DFT results

compound	symmetry	case	theory	theoretical band-gap energy [eV]
TaNbB4	Pmmm	(1+1) SL	DFT (PBEsol)	0.0
Hf3Pt2SSe9	P3m1	-	DD-r2SCANH	0.9
Pd3TeS3Se2	Cm	-	DFT-LDA	0.0
Nb2Cr3Mo	R-3m	(0001)-plane biaxial strain: -1%	r2SCAN+SOC	0.0